Calculated properties

Compound; Symmetry; Case; Method; Remark; Result
Mo2W3Nb(100) surface; Imma; -; r2SCAN; -; work function 4.61 eV
Ga2CuAsTe2; Cmc21; -; r2SCAN+rVV10; -; average volume per atom 25.7 Å³ per atom
FeCoBi2O6; P4mm; -; r2SCAN; -; "maximum magnetic moment on an individual atom 3.58 μB; net magnetization 0.00 T; magnetic energy difference ΔE = E_other − EFM (lowest-energy other order) -198 meV per magnetic atom"
Ga2Ta4C; Pbam; -; r2SCAN; -; "shear modulus G 119 GPa; elastic modulus (E) 298 GPa"
Al3Fe12Cr2Dy2(10-11) surface; R-3m; -; r2SCAN; -; work function 3.86 eV
VZn2BiO6; P-1; -; a fit to the RPA's screening (on r2SCAN's bands); -; screening wavenumber 1.37 Å⁻¹
SiTeS; Pbam; temperature: 300; Boltzmann equation in r2SCAN+rVV10; relaxed again to a b axis 13% shorter than its try's; "average κL at room temperature (BTE, r2SCAN) 2.33 W m⁻¹ K⁻¹; minimum over directions of the r2SCAN lattice thermal conductivity (LTC) at room temperature 0.55 W m⁻¹ K⁻¹; ratio of the largest to the smallest principal lattice thermal conductivity at room temperature calculated with r2SCAN 10.67; r2SCAN average phonon linewidth-to-frequency ratio at room temperature 2.5 %; r2SCAN BTE coherent share of κ_lat at room temperature 3.57 %"
lanthanum oxysulfate; C2/c; -; r2SCANh; -; static εr 14.0
LiNbO3-type magnesium metastannate; -; -; r2SCAN; -; maximum directional lattice thermal conductivity at room temperature from the Boltzmann transport equation with r2SCAN 20.50 W m⁻¹ K⁻¹
V5P2N; Pbam; element: V; r2SCAN, harmonic; -; "lowest Γ-point optical phonon frequency (r2SCAN, negative if imaginary) 102 1/cm; highest Γ-point phonon frequency without LO-TO splitting (r2SCAN) 647 1/cm; lowest cell-doubling phonon frequency (r2SCAN, negative if imaginary) 68 1/cm; largest imaginary phonon frequency (r2SCAN, given as negative, 0 if none) 0 1/cm; highest phonon frequency calculated with r2SCAN 647 1/cm; ⟨ωph⟩ (r2SCAN) 316 1/cm"
MnNi2Te3; P63/mmc; -; r2SCAN+rVV10; -; E_form -0.26 eV/atom
double perovskite UCaSr2O6; -; -; r2SCAN; -; net magnetization 0.00 Bohr magnetons per atom